[HSE06 ΔSCF] a-Al2O3/a-InGaZnO4 stack, O atom (bonded to 1 S at 1.54 Å, 1 Al at 1.87 Å and 1 In at 2.43 Å; bonded to the added S; at the interface) at an O vacancy with added S (charge +6; 0.9 Å into the amorphous InGaZnO4 from the interface) in a stack (remark: atoms' shifts narrowly missed their lab check; one small model of the interface; includes a wider rearrangement of the stack; an unsure alignment; atoms move off their sites): defect-induced shift in the O 1s binding energy of the same atom = 4.24 eV